An O atom (of a hydroxyl; neighbours Ga at 1.90 Å (which has 4 O), Ga at 2.03 Å (5 O); H at 0.978 Å; 0.98 Å from the defect) at interstitial H (charge +1; as a hydroxyl; nearest metals Ga at 2.3 Å, Ga at 2.4 Å, In at 2.6 Å, Ga at 3.0 Å and Ga at 3.0 Å) in amorphous InGaZnO4 (cooled at 3 K/ps) (1 eV broadening, energy scale calibrated to ZnO's measured peak) was studied in r2SCAN with a full core hole (remark: not checked against measurements; a learned potential made the glass), where its O K-edge absorption intensity at the top of peak 1 of 2 (as a cross section) equals 0.88 Mb and its σ_peak (O K-edge, 2nd of 2 peaks) equals 1.35 Mb.